Simulation summary

We ran LAK on r²SCAN geometries on an O atom (bonded to 1 Ga and 2 Zn at 1.83 to 1.95 Å) (the lower in coupling of 2 such) in amorphous InGaZnO4 quenched at 3 K/ps (pristine structure from quench run 2) (remark: such values missed their lab check; a learned potential made the glass) and found that its quadrupole coupling C_Q of ¹⁷O is 4.36 MHz.
We ran DD-r²SCAN on a substitutional rhenium impurity at the silicon site in alpha-quartz silicon dioxide (#154) (total magnetization (μB): 4 for q = -1, 3 for q = -2, metastable minimum for q = -1) (remark: a lower electronic state was found; such values missed their lab check) and found that its relaxation energy (charge -1, from the geometry of charge -2) is 3.65 eV and its relaxation energy (charge -2, from the geometry of charge -1) is 2.53 eV.